Calculated properties

## Hf3Pt2CuInSn2 (space group Imm2)
r²SCAN results
bulk modulus B0: 137 GPa

## W2Au2C (space group R-3m)
r²SCAN results
bulk modulus B0: 225 GPa

## CaNi2Ga2 (space group I4/mmm)
r²SCAN results
bulk modulus B0: 84 GPa

## TiTc2Si6 (space group Fmmm)
r²SCAN results
bulk modulus B0: 200 GPa

## BaSi4O9 (space group C2/m)
r²SCAN results
bulk modulus B0: 41 GPa

## K3TeF (space group Pm-3m)
r²SCAN results
bulk modulus B0: 23 GPa

## anatase titanium dioxide
r2SCAN+rVV10 results
bulk modulus B0: 201 GPa
experiment: bulk modulus 190 GPa (anatase, 298 K, isothermal)

## ScHf6Pt7Ge7 (space group R3)
r²SCAN results
bulk modulus B0: 148 GPa

## CrHf2N4 (space group Fd-3m)
r²SCAN results
bulk modulus B0: 225 GPa

## CaPtSn2 (space group Immm)
r²SCAN results
bulk modulus B0: 79 GPa

## Y2HfMo2Ge4 (space group P2_1/c)
r²SCAN results
bulk modulus B0: 138 GPa

## LaPd4AuSi (space group P4/mmm)
r²SCAN results
bulk modulus B0: 131 GPa

## Cs5LaBi4Te10 (space group Cmcm)
r2SCAN+rVV10 results
bulk modulus B0: 28 GPa

## Ca2MgSc2HfO8 (space group P2_1/c)
r²SCAN results
bulk modulus B0: 151 GPa

## Cs2AgSbTe4 (space group Fddd)
r2SCAN+rVV10 results
bulk modulus B0: 12 GPa

## Ca4Ga7AlO16 (space group P21)
r²SCAN results
bulk modulus B0: 91 GPa

## Zr2SnGeSbTe (space group P4mm)
r²SCAN results
bulk modulus B0: 95 GPa

## gallium vanadate (GaVO4) (space group Cmcm)
r2SCAN+U results
bulk modulus B0: 112 GPa

## SrMgTe2 (space group P2_1/c)
r2SCAN+rVV10 results
bulk modulus B0: 23 GPa

## La2Au3Sn5 (space group Cmc21)
r²SCAN results
bulk modulus B0: 63 GPa

## Zr8ZnAl5 (space group Cmmm)
r²SCAN results
bulk modulus B0: 112 GPa

## Sc3Ag2Zn2 (space group I4mm)
r²SCAN results
bulk modulus B0: 88 GPa

## Ta5SeS (space group I4mm)
r2SCAN+D4 results
bulk modulus B0: 88 GPa

## VW3C4 (space group P63/mmc)
PBEsol results
bulk modulus B0: 385 GPa